According to r2SCAN+rVV10, orthorhombic CuF2O2P in No. 63 has a formation energy per atom of -2.1 eV/atom.
According to r2SCAN+rVV10, CsAu2Cd2 in I4/mmm has a theoretical density of 9.24 g/cm³, a decomposition energy (negative if stable) of 44 meV/atom, an energy of cohesion of 2.42 eV/atom and a density of states at the Fermi level of 0.32 per eV per atom.
According to r2SCAN, monoclinic Cs2Ge2O5 in No. 9 has a formation energy per atom of -1.9 eV/atom.
According to LDA, monoclinic AlCNS2 in No. 11 has a formation energy per atom of -0.4 eV/atom.
At the r2SCAN+rVV10 level, triclinic BaBr6ScTl in No. 2 shows a max. Brillouin FOM (n⁷p²/ρv) of 898 10⁻⁹ m² s/kg, a dn_avg/dP of 54.25 10⁻³ per GPa and a highest AO figure of merit for longitudinal acoustic waves of 133.8 10⁻¹⁵ s³/kg.
At the r2SCAN level, tetragonal Be4MgNi2 in No. 139 shows a magnetization M of 0.0 Bohr magnetons per atom.
According to r2SCAN, orthorhombic Au2BiCaSr in No. 38 has a formation energy per atom of -0.9 eV/atom.
At the r2SCAN, of the electrons alone, at long wavelengths level, tetragonal BaCl2 in No. 129 shows an index of refraction (n) of 1.735 and a n_max − n_min of 0.024. In experiments on BaCl2 (monoclinic), the refractive index is 1.7361 (anisotropic crystal).
At the r2SCAN level, rhombohedral C3Ga2Ti5 in No. 166 shows a magnetization M of 0.0 Bohr magnetons per atom.
At the PBEsol level, hexagonal AlGaLi in No. 187 shows a volume per atom of 17 Å3/atom.
According to r2SCAN+rVV10, cubic Cl6GdLiRb2 in No. 225 has a calculated smallest direct gap of 4.30 eV.
At the an optimally tuned hybrid (PBE-based) level, tetragonal AsBi2NbO8 in No. 82 shows a tuned percentage of short-range HF exchange of 20.1 % and a spread of the Wannier function used for tuning of 1.11 Å².
At the r2SCAN level, monoclinic HSeTl in No. 11 shows a largest principal effective mass of holes of 3.17 m_0, an energy separation between the highest and second-highest valence bands at the VBM k-point of 0.64 eV, a minimum CB to CB+1 separation ΔE_min around the CBM of 0.42 eV, a minimum energy spacing between the highest and second-highest valence bands near the band edge of 0.55 eV, an energy separation between the CBM and the opposite-spin conduction band edge of 0.00 eV and a magnitude of the exchange splitting of the valence band edge of 0.00 eV.
According to rev-vdW-DF2, orthorhombic IInTe in No. 36 has a theoretical density of 5.35 g/cm³. When IInTe (monoclinic, P21/c) is measured, the density is 5.07 g/cm³ (experimental density, not X-ray).
At the isotropic Eliashberg theory in PBEsol level, tetragonal SbTeY in No. 129 shows a superconducting critical temperature Tc from the isotropic Eliashberg equations of 0.2 K.
At the HSE06+D3 level, orthorhombic LiSTl in No. 62 shows a volume per atom of 20 Å3/atom.